Relaxed structures from a DFT study of Ni on Si's site at the Frank partial of vacancy type in Si (Fd-3m)

They can include metastable forms and reference structures, such as a clean host or a free molecule. Learned potentials proposed many of the starting structures, and made any amorphous part.

The defect in the dipole's cell (NiSi615, charge +2), relaxed in r2SCAN:
616
Lattice="21.269 -20.057 -2.2998 19.0102 20.057 1.6686 0 0 15.3992" pbc="T T T"
Si 34.034 -6.051 -0.574
Si 34.044 -3.658 -0.59
Si 29.613 -3.16 -0.553
Si 36.278 -2.792 -0.604
Si 31.853 -7.043 -0.546
Si 22.993 -13.382 -0.359
Si 23.025 -11.028 -0.366
Si 29.71 -10.592 -0.445
Si 25.254 -10.155 -0.395
Si 25.29 -7.794 -0.397
Si 20.742 -7.293 -0.362
Si 27.479 -6.789 -0.432
Si 20.737 -4.984 -0.362
Si 27.518 -4.411 -0.413
Si 16.354 -4.166 -0.356
Si 22.938 -4.205 -0.368
Si 18.637 -1.134 -0.405
Si 18.435 -17.277 -0.323
Si 20.708 -16.523 -0.337
Si 20.736 -14.171 -0.336
Si 16.184 -13.322 -0.294
Si 16.199 -10.959 -0.291
Si 18.482 -10.339 -0.328
Si 18.501 -8.018 -0.34
Si 14.026 -6.879 -0.297
Si 14.044 -4.543 -0.338
Si 22.795 -1.922 -0.328
Si 24.909 -1.093 -0.288
Si 11.763 -9.715 -0.193
Si 11.732 -7.325 -0.163
Si 24.908 1.175 -0.179
Si 7.358 -6.055 -0.083
Si 7.39 -3.636 -0.041
Si 9.661 -2.888 -0.047
Si 2.815 -0.379 0.047
Si 0.562 0.394 0.029
Si 27.187 1.371 0.045
Si 7.313 0.442 0.132
Si 9.554 -0.349 0.244
Si 30.747 0.355 1.142
Si 32.978 -0.439 1.249
Si 32.918 -2.875 1.339
Si 13.198 -1.366 1.262
Si 39.704 -0.38 1.322
Si 37.458 0.395 1.312
Si 30.723 -6.333 1.394
Si 30.747 -3.911 1.364
Si 15.479 -1.139 1.412
Si 30.618 2.905 1.391
Si 32.886 3.654 1.385
Si 32.919 6.074 1.418
Si 26.364 -13.255 1.538
Si 26.393 -10.878 1.526
Si 28.573 -9.88 1.486
Si 28.612 -7.49 1.482
Si 24.122 -7.138 1.535
Si 24.124 -4.81 1.547
Si 26.312 -3.859 1.527
Si 19.625 -1.919 1.54
Si 15.469 1.128 1.501
Si 28.555 7.356 1.492
Si 28.521 9.744 1.522
Si 21.854 -17.286 1.588
Si 24.114 -16.488 1.575
Si 17.314 -14.126 1.624
Si 24.136 -14.125 1.564
Si 19.591 -13.424 1.595
Si 19.62 -11.084 1.593
Si 21.874 -10.317 1.564
Si 15.11 -10.097 1.641
Si 21.896 -7.983 1.56
Si 15.107 -7.751 1.625
Si 17.4 -7.243 1.588
Si 17.421 -4.942 1.573
Si 19.642 -4.226 1.565
Si 12.973 -3.654 1.586
Si 21.771 -1.145 1.589
Si 21.733 1.158 1.644
Si 17.585 1.948 1.559
Si 23.947 4.2 1.642
Si 26.251 4.578 1.63
Si 26.263 6.912 1.604
Si 21.782 8.044 1.639
Si 21.795 10.364 1.644
Si 24.078 10.982 1.606
Si 24.091 13.344 1.623
Si 12.834 -10.646 1.717
Si 26.088 -1.566 1.656
Si 23.875 1.927 1.723
Si 17.358 4.225 1.666
Si 12.775 4.418 1.734
Si 19.553 5.007 1.653
Si 19.545 7.315 1.665
Si 14.989 7.806 1.711
Si 15.02 10.167 1.718
Si 17.246 11.044 1.687
Si 17.276 13.397 1.689
Si 19.531 14.19 1.666
Si 19.558 16.54 1.676
Si 21.832 17.293 1.666
Si 8.414 -6.994 1.827
Si 10.662 -6.368 1.787
Si 10.666 -3.947 1.835
Si 12.8 6.798 1.753
Si 10.559 10.605 1.772
Si 3.972 -3.55 1.915
Si 6.245 -2.804 1.903
Si 3.99 2.802 1.949
Si 10.694 3.145 1.931
Si 6.226 3.663 1.937
Si 6.236 6.058 1.911
Si 8.415 7.059 1.877
Si 6.194 -0.389 2.031
Si 27.701 0.132 2.031
Si 3.951 0.409 1.987
Si 10.581 0.679 2.225
Si 29.715 -0.683 3.003
Si 12.636 -0.112 3.132
Si 36.28 -2.791 3.248
Si 36.315 -0.397 3.224
Si 34.079 0.402 3.193
Si 31.864 -7.061 3.315
Si 34.037 -6.052 3.277
Si 34.05 -3.658 3.264
Si 29.591 -3.148 3.268
Si 34.025 2.818 3.295
Si 36.295 3.567 3.277
Si 29.62 3.976 3.348
Si 29.713 -10.597 3.404
Si 27.476 -6.796 3.416
Si 27.508 -4.418 3.43
Si 16.463 -1.901 3.364
Si 14.267 1.585 3.432
Si 29.62 6.397 3.394
Si 31.867 7.021 3.357
Si 18.424 -17.28 3.532
Si 20.701 -16.526 3.516
Si 20.732 -14.175 3.518
Si 22.99 -13.386 3.493
Si 23.022 -11.033 3.486
Si 18.478 -10.344 3.523
Si 25.252 -10.161 3.456
Si 18.495 -8.024 3.512
Si 25.286 -7.801 3.453
Si 20.736 -7.3 3.489
Si 20.729 -4.992 3.488
Si 14.038 -4.548 3.515
Si 16.346 -4.172 3.498
Si 22.93 -4.215 3.477
Si 22.756 -1.934 3.524
Si 18.609 -1.136 3.458
Si 18.554 1.166 3.506
Si 25.17 7.792 3.525
Si 25.167 10.132 3.525
Si 27.446 10.674 3.463
Si 16.179 -13.326 3.557
Si 16.195 -10.963 3.56
Si 14.021 -6.884 3.556
Si 24.862 -1.105 3.563
Si 20.694 1.943 3.554
Si 27.313 3.692 3.562
Si 13.978 3.867 3.633
Si 20.647 4.249 3.573
Si 16.164 4.817 3.604
Si 22.861 4.975 3.56
Si 16.159 7.147 3.627
Si 22.882 7.273 3.561
Si 18.383 7.997 3.598
Si 18.399 10.331 3.606
Si 20.652 11.103 3.576
Si 13.906 13.261 3.647
Si 20.677 13.442 3.585
Si 16.132 14.135 3.62
Si 22.956 14.142 3.559
Si 16.152 16.499 3.619
Si 18.409 17.3 3.607
Si 11.761 -9.717 3.66
Si 11.728 -7.327 3.689
Si 24.843 1.162 3.678
Si 11.663 7.494 3.691
Si 11.699 9.886 3.691
Si 13.879 10.884 3.65
Si 7.359 -6.056 3.77
Si 7.391 -3.637 3.81
Si 9.663 -2.889 3.804
Si 9.547 3.893 3.849
Si 9.557 6.325 3.8
Si 2.812 -0.38 3.904
Si 0.558 0.393 3.891
Si 27.116 1.401 3.875
Si 7.364 2.878 3.864
Si 7.315 0.442 3.978
Si 9.555 -0.349 4.091
Si 30.718 0.366 4.978
Si 13.196 -1.365 5.117
Si 32.949 -0.434 5.086
Si 30.717 -6.321 5.236
Si 30.732 -3.891 5.198
Si 32.907 -2.87 5.181
Si 39.68 -0.379 5.18
Si 37.42 0.392 5.173
Si 30.608 2.909 5.236
Si 32.878 3.653 5.234
Si 28.575 -9.883 5.334
Si 28.615 -7.495 5.326
Si 15.476 -1.14 5.277
Si 32.914 6.072 5.268
Si 28.55 7.354 5.341
Si 21.856 -17.286 5.436
Si 24.115 -16.488 5.424
Si 24.137 -14.125 5.414
Si 19.582 -13.43 5.447
Si 26.365 -13.255 5.388
Si 19.614 -11.09 5.445
Si 26.394 -10.879 5.376
Si 21.869 -10.321 5.415
Si 21.891 -7.988 5.411
Si 17.394 -7.247 5.441
Si 24.117 -7.142 5.384
Si 17.418 -4.947 5.425
Si 24.117 -4.815 5.394
Si 19.638 -4.229 5.417
Si 26.304 -3.865 5.371
Si 12.972 -3.655 5.439
Si 19.612 -1.922 5.396
Si 21.755 -1.145 5.448
Si 15.462 1.127 5.373
Si 17.575 1.949 5.449
Si 26.252 6.937 5.445
Si 28.519 9.743 5.372
Si 17.301 -14.134 5.477
Si 15.104 -10.103 5.493
Si 15.103 -7.757 5.477
Si 26.05 -1.576 5.492
Si 21.682 1.157 5.494
Si 17.357 4.226 5.518
Si 23.93 4.208 5.484
Si 26.229 4.613 5.459
Si 19.552 5.008 5.503
Si 19.543 7.316 5.517
Si 21.78 8.047 5.491
Si 21.795 10.365 5.495
Si 17.246 11.043 5.538
Si 24.078 10.984 5.463
Si 24.091 13.345 5.476
Si 17.274 13.397 5.542
Si 19.53 14.188 5.518
Si 19.556 16.539 5.53
Si 21.831 17.292 5.518
Si 12.828 -10.654 5.568
Si 10.66 -6.374 5.64
Si 23.812 1.938 5.559
Si 12.775 4.419 5.585
Si 12.799 6.802 5.605
Si 14.99 7.806 5.562
Si 15.018 10.167 5.57
Si 10.564 10.594 5.628
Si 8.414 -7.002 5.679
Si 10.665 -3.951 5.687
Si 8.416 7.055 5.727
Si 3.974 -3.55 5.766
Si 6.246 -2.802 5.752
Si 27.665 0.117 5.825
Si 3.958 0.409 5.836
Si 3.992 2.802 5.798
Si 10.692 3.147 5.781
Si 6.228 3.663 5.786
Si 6.237 6.057 5.761
Si 6.199 -0.388 5.88
Si 10.574 0.68 6.072
Si 29.661 -0.672 6.829
Si 12.621 -0.115 6.985
Si 34.025 -6.043 7.131
Si 34.024 -3.649 7.12
Si 29.579 -3.135 7.108
Si 36.26 -2.79 7.103
Si 36.259 -0.396 7.092
Si 33.993 0.394 7.07
Si 36.278 3.559 7.131
Si 31.841 -7.027 7.177
Si 16.474 -1.9 7.224
Si 33.999 2.81 7.152
Si 29.599 3.97 7.195
Si 29.612 6.388 7.245
Si 31.858 7.012 7.209
Si 22.991 -13.384 7.342
Si 23.023 -11.032 7.336
Si 29.71 -10.59 7.258
Si 25.252 -10.159 7.305
Si 25.287 -7.8 7.301
Si 20.731 -7.303 7.34
Si 27.479 -6.804 7.258
Si 20.728 -4.996 7.339
Si 27.516 -4.429 7.262
Si 22.927 -4.218 7.326
Si 18.623 -1.134 7.325
Si 14.243 1.585 7.29
Si 27.444 10.662 7.319
Si 18.427 -17.28 7.377
Si 20.703 -16.525 7.363
Si 20.734 -14.174 7.366
Si 16.161 -13.338 7.41
Si 16.185 -10.975 7.412
Si 18.469 -10.35 7.375
Si 18.491 -8.03 7.363
Si 14.017 -6.889 7.407
Si 14.039 -4.551 7.367
Si 16.348 -4.172 7.352
Si 22.75 -1.939 7.378
Si 24.851 -1.106 7.408
Si 18.59 1.168 7.384
Si 20.741 1.943 7.45
Si 27.282 3.749 7.385
Si 20.641 4.247 7.424
Si 22.848 4.976 7.407
Si 22.878 7.272 7.413
Si 25.167 7.776 7.387
Si 18.383 7.998 7.45
Si 25.167 10.121 7.382
Si 20.652 11.103 7.428
Si 20.679 13.442 7.436
Si 22.957 14.143 7.41
Si 11.752 -9.733 7.512
Si 11.726 -7.338 7.541
Si 24.756 1.162 7.511
Si 13.978 3.87 7.484
Si 16.166 4.82 7.457
Si 16.158 7.148 7.478
Si 11.663 7.496 7.546
Si 18.4 10.331 7.456
Si 13.877 10.887 7.504
Si 13.901 13.264 7.503
Si 16.128 14.137 7.473
Si 16.145 16.502 7.476
Si 18.404 17.3 7.461
Si 7.358 -6.056 7.619
Si 27.014 1.475 7.574
Si 11.696 9.89 7.552
Si 7.39 -3.637 7.659
Si 9.661 -2.889 7.654
Si 2.817 -0.38 7.749
Si 0.564 0.393 7.733
Si 7.364 2.878 7.714
Si 9.547 3.895 7.701
Si 9.557 6.327 7.653
Si 7.315 0.443 7.829
Si 9.554 -0.349 7.942
Si 30.534 0.366 8.887
Si 32.876 -2.872 9.048
Si 13.189 -1.368 8.966
Si 32.834 -0.445 8.977
Si 39.691 -0.38 9.016
Si 37.437 0.393 9.003
Si 30.692 -6.277 9.107
Si 30.674 -3.822 9.092
Si 15.468 -1.139 9.125
Si 30.561 2.87 9.083
Si 32.844 3.634 9.089
Si 32.891 6.049 9.12
Si 26.366 -13.253 9.238
Si 26.393 -10.875 9.226
Si 28.572 -9.872 9.188
Si 28.605 -7.48 9.185
Si 24.125 -7.135 9.233
Si 24.132 -4.806 9.237
Si 26.328 -3.884 9.207
Si 15.452 1.128 9.22
Si 28.538 7.32 9.202
Si 28.514 9.72 9.229
Si 21.856 -17.286 9.284
Si 24.116 -16.488 9.273
Si 17.308 -14.13 9.323
Si 24.138 -14.124 9.263
Si 19.587 -13.425 9.295
Si 19.619 -11.085 9.293
Si 21.873 -10.315 9.265
Si 15.078 -10.132 9.343
Si 21.9 -7.981 9.258
Si 15.091 -7.777 9.327
Si 17.387 -7.255 9.291
Si 17.422 -4.952 9.277
Si 19.646 -4.226 9.27
Si 12.969 -3.656 9.288
Si 19.64 -1.918 9.26
Si 26.151 -1.587 9.264
Si 21.788 -1.135 9.315
Si 17.563 1.95 9.296
Si 23.923 4.195 9.319
Si 26.222 4.566 9.344
Si 26.245 6.902 9.311
Si 21.781 8.044 9.346
Si 21.795 10.363 9.347
Si 24.077 10.981 9.315
Si 24.091 13.343 9.327
Si 12.794 -10.706 9.417
Si 21.785 1.165 9.389
Si 17.36 4.229 9.371
Si 12.775 4.418 9.435
Si 19.558 5.008 9.359
Si 19.544 7.316 9.369
Si 14.99 7.806 9.412
Si 15.02 10.167 9.42
Si 17.247 11.044 9.387
Si 17.276 13.396 9.391
Si 19.531 14.188 9.367
Si 19.559 16.539 9.378
Si 21.833 17.293 9.366
Si 8.412 -7.001 9.527
Si 10.659 -6.375 9.488
Si 10.664 -3.953 9.536
Si 27.557 0.296 9.523
Si 23.95 1.924 9.509
Si 12.801 6.798 9.456
Si 10.554 10.615 9.484
Si 3.974 -3.55 9.615
Si 6.246 -2.803 9.602
Si 3.992 2.803 9.648
Si 10.692 3.146 9.632
Si 6.228 3.664 9.636
Si 6.237 6.059 9.611
Si 8.415 7.06 9.579
Si 6.198 -0.388 9.729
Si 3.957 0.409 9.684
Si 10.572 0.68 9.922
Si 12.62 -0.116 10.835
Si 36.269 -2.791 10.943
Si 29.45 -0.454 10.942
Si 36.289 -0.398 10.908
Si 34.041 0.4 10.877
Si 31.85 -7.042 11.009
Si 34.03 -6.048 10.975
Si 34.036 -3.654 10.962
Si 29.495 -3.033 11.017
Si 34.008 2.813 10.993
Si 36.283 3.563 10.974
Si 29.71 -10.592 11.105
Si 27.471 -6.786 11.12
Si 27.487 -4.405 11.146
Si 16.467 -1.902 11.068
Si 14.241 1.585 11.14
Si 29.469 3.745 11.073
Si 29.523 6.264 11.106
Si 31.792 6.934 11.061
Si 18.429 -17.279 11.223
Si 20.704 -16.524 11.211
Si 20.736 -14.174 11.214
Si 22.992 -13.383 11.191
Si 23.025 -11.03 11.185
Si 18.486 -10.327 11.221
Si 25.253 -10.156 11.155
Si 18.517 -8.002 11.209
Si 25.285 -7.795 11.154
Si 20.764 -7.259 11.187
Si 20.784 -4.938 11.185
Si 14.037 -4.553 11.213
Si 16.345 -4.173 11.198
Si 22.998 -4.126 11.175
Si 22.93 -1.813 11.21
Si 18.613 -1.135 11.166
Si 25.094 -0.96 11.245
Si 18.58 1.166 11.221
Si 25.169 7.773 11.24
Si 25.168 10.118 11.232
Si 27.444 10.664 11.164
Si 16.176 -13.323 11.253
Si 16.2 -10.958 11.258
Si 14.016 -6.889 11.254
Si 25.367 1.366 11.324
Si 20.728 1.939 11.281
Si 27.086 3.419 11.255
Si 13.978 3.869 11.335
Si 20.658 4.246 11.277
Si 16.165 4.821 11.307
Si 22.875 4.965 11.264
Si 16.158 7.149 11.329
Si 22.881 7.264 11.266
Si 18.383 7.999 11.3
Si 18.4 10.332 11.306
Si 13.877 10.887 11.35
Si 20.652 11.103 11.278
Si 13.902 13.265 11.347
Si 20.679 13.442 11.286
Si 16.129 14.137 11.319
Si 22.957 14.143 11.26
Si 16.147 16.5 11.319
Si 18.406 17.3 11.305
Si 11.751 -9.733 11.356
Si 11.725 -7.339 11.386
Si 11.662 7.495 11.392
Si 11.698 9.887 11.394
Si 7.358 -6.056 11.467
Si 7.39 -3.637 11.509
Si 9.661 -2.889 11.503
Ni 27.657 1.201 11.507
Si 9.557 6.326 11.502
Si 2.816 -0.379 11.597
Si 0.563 0.394 11.578
Si 7.364 2.878 11.564
Si 9.546 3.895 11.55
Si 7.314 0.442 11.679
Si 9.553 -0.35 11.791
Si 13.188 -1.369 12.815
Si 33.006 -0.441 12.812
Si 30.789 0.378 12.789
Si 37.436 0.394 12.846
Si 30.71 -6.3 12.929
Si 30.71 -3.858 12.892
Si 32.907 -2.869 12.886
Si 39.69 -0.379 12.863
Si 32.872 3.646 12.936
Si 28.573 -9.874 13.035
Si 28.611 -7.482 13.03
Si 15.467 -1.14 12.971
Si 30.604 2.872 12.978
Si 32.91 6.06 12.968
Si 28.539 7.324 13.042
Si 21.856 -17.286 13.133
Si 24.115 -16.488 13.122
Si 24.138 -14.124 13.113
Si 19.59 -13.422 13.142
Si 26.366 -13.253 13.087
Si 19.621 -11.082 13.14
Si 26.394 -10.875 13.075
Si 21.875 -10.312 13.112
Si 21.9 -7.978 13.109
Si 17.406 -7.236 13.136
Si 24.123 -7.13 13.084
Si 17.435 -4.936 13.119
Si 24.129 -4.8 13.102
Si 19.66 -4.215 13.109
Si 26.304 -3.844 13.093
Si 12.969 -3.658 13.136
Si 19.668 -1.909 13.079
Si 21.825 -1.136 13.124
Si 15.453 1.127 13.068
Si 17.564 1.949 13.137
Si 26.257 6.875 13.145
Si 28.513 9.722 13.068
Si 17.312 -14.126 13.17
Si 15.111 -10.095 13.19
Si 15.113 -7.748 13.173
Si 26.175 -1.539 13.224
Si 21.859 1.164 13.153
Si 24.045 1.913 13.195
Si 17.363 4.228 13.218
Si 23.931 4.193 13.203
Si 26.228 4.529 13.18
Si 19.561 5.009 13.204
Si 19.544 7.316 13.219
Si 21.782 8.043 13.195
Si 21.796 10.362 13.196
Si 17.246 11.045 13.236
Si 24.078 10.981 13.163
Si 24.092 13.343 13.176
Si 17.275 13.397 13.239
Si 19.53 14.19 13.215
Si 19.558 16.54 13.226
Si 21.832 17.294 13.215
Si 12.836 -10.649 13.264
Si 10.658 -6.375 13.335
Si 12.773 4.42 13.285
Si 12.799 6.8 13.304
Si 14.988 7.808 13.261
Si 15.019 10.168 13.268
Si 10.558 10.606 13.324
Si 8.412 -7.002 13.375
Si 10.663 -3.953 13.384
Si 8.415 7.059 13.428
Si 3.973 -3.548 13.463
Si 6.246 -2.802 13.451
Si 3.956 0.409 13.534
Si 3.992 2.803 13.497
Si 10.691 3.146 13.481
Si 6.228 3.663 13.486
Si 6.237 6.058 13.46
Si 6.198 -0.388 13.58
Si 27.809 0.153 13.563
Si 10.57 0.68 13.772
Si 29.727 -0.718 14.616
Si 12.618 -0.116 14.682
Si 36.329 -0.399 14.778
Si 34.097 0.401 14.754
Si 34.025 2.815 14.844
Si 36.295 3.567 14.825
Si 16.485 -1.895 14.906
Si 29.615 3.977 14.91
Si 29.622 6.393 14.947
Si 31.867 7.018 14.907
Si 18.627 1.169 15.037
Si 14.239 1.585 14.985
Si 27.444 10.663 15.01
Si 20.788 1.939 15.075
Si 27.314 3.665 15.117
Si 20.65 4.243 15.126
Si 22.857 4.963 15.125
Si 22.887 7.263 15.112
Si 25.177 7.76 15.077
Si 18.382 8 15.148
Si 25.17 10.11 15.074
Si 20.652 11.104 15.126
Si 20.678 13.443 15.134
Si 22.956 14.146 15.108
Si 13.978 3.87 15.183
Si 16.165 4.822 15.152
Si 16.158 7.15 15.177
Si 11.662 7.494 15.241
Si 11.698 9.887 15.241
Si 18.399 10.333 15.155
Si 13.877 10.886 15.2
Si 13.903 13.263 15.195
Si 16.129 14.137 15.168
Si 16.149 16.501 15.166
Si 18.406 17.301 15.154
Si 7.363 2.878 15.414
Si 9.546 3.894 15.4
Si 9.556 6.326 15.351
